First-principles data

| Formula | Symmetry | Functional | Remark | Total energy with respect to the I-4m2 structure [meV/atom] |
|---|---|---|---|---|
| hexagonal ordered Si0.5Sn0.5 | P63mc, hexagonal | PET-OMat-S (machine-learned potential) | - | -232.4 |
| β-quartz GeO2 | P6222 | r2SCAN meta-GGA | doubtful: it includes the strain energy of another functional's geometry | 52.83 |